Calculated properties

compound; case; method; remark; result
amorphous Al2O3 with 7.2 OH per nm²; "reaction Mo(MeCp)(CO)2(NO) → Mo(MeCp)(CO)(NO)* + CO (Mo(MeCp)(CO)2(NO) = dicarbonyl(methylcyclopentadienyl)(nitrosyl)molybdenum) at a full inhibitor layer of acetylacetone (enol) (bound by Hacac + OH* → C5H7O2* + H2O; 3.6 per nm²), less one molecule per cell,, 1.11 nm² cell, gas at 10 Pa"; transition-state theory on rev-vdW-DF2//r2SCAN+rVV10; "not checked against measurements; one patch of a glass that a learned potential made; the slab has a lower form; with estimated vibrations"; "log10 of the site-normalized net reaction rate in s⁻¹ at 150 °C, with competing channels neglected -23.6; log10 of the site-normalized net reaction rate in s⁻¹ at 250 °C, with competing channels neglected -19.6; log10 of the site-normalized net reaction rate in s⁻¹ at 350 °C, with competing channels neglected -16.9"
non-crystalline HfO₂ with 6.7 surface OH groups per square nanometer; "reaction O-[C5H13O2Si]* + MoO2Cl2 → O-MoOCl2(O[C5H13O2Si])* at a full inhibitor layer of trimethoxy(propyl)silane (bound by Si(nPr)(OMe)3 + H* → SiC5H13O2* + CH4O; 2.5 per nm²), surface cell area 1.19 nm², p = 10 Pa"; transition-state theory on r2SCAN+rVV10; "not checked against measurements; an unconfirmed saddle; one patch of a glass that a learned potential made; the product can fall back, so it assumes a further step that takes 1 s; with estimated vibrations"; "log10 of the site-normalized net reaction rate in s⁻¹ at 250 °C, with competing channels neglected -10.8; log10 of the site-normalized net reaction rate in s⁻¹ at 400 °C, with competing channels neglected -11.5; log10 of the site-normalized net reaction rate in s⁻¹ at 550 °C, with competing channels neglected -11.9"
bare Ru(0001); "reaction CoCp(CO)2 → CoCp(CO)2* (between the inhibitors; CoCp(CO)2 = dicarbonyl(cyclopentadienyl)cobalt) at a full inhibitor layer of bis(dimethylamino)dimethylsilane (bound by SiMe2(NMe2)2 → SiC6H17N2* + ½ H2; 1.9 per nm²), 1.57 nm² cell, gas at 10 Pa"; transition-state theory on rev-vdW-DF2//r2SCAN+rVV10; "not checked against measurements; from a constrained structure, not a true saddle; the inhibitors move aside, over an unknown barrier; the top may be a constrained point on the way into the layer; with estimated vibrations"; "log10 of the site-normalized net reaction rate in s⁻¹ at 150 °C, with competing channels neglected -1.6; log10 of the site-normalized net reaction rate in s⁻¹ at 250 °C, with competing channels neglected -1.5; log10 of the site-normalized net reaction rate in s⁻¹ at 350 °C, with competing channels neglected -2.6"
hydroxylated ZrO₂(-111) in the monoclinic phase, with 4.5 bridging OH/nm²; "reaction O-[C3H9Si]* + Zr(NMe2)4 → O-Zr(NMe2)3* + [C3H9Si]NMe2 (Zr(NMe2)4 = tetrakis(dimethylamido)zirconium) at a full inhibitor layer of (dimethylamino)trimethylsilane (bound by SiMe3(NMe2) + H* → SiC3H9* + C2H7N; 3.0 per nm²), surface cell area 1.33 nm², p = 10 Pa"; transition-state theory on optB88-vdW//r2SCAN+rVV10; "not checked against measurements; a higher saddle may lie on the way; from a constrained structure, not a true saddle; with estimated vibrations"; "log10 of the site-normalized net reaction rate in s⁻¹ at 150 °C, with competing channels neglected -42.3; log10 of the site-normalized net reaction rate in s⁻¹ at 250 °C, with competing channels neglected -35.8; log10 of the site-normalized net reaction rate in s⁻¹ at 350 °C, with competing channels neglected -31.4"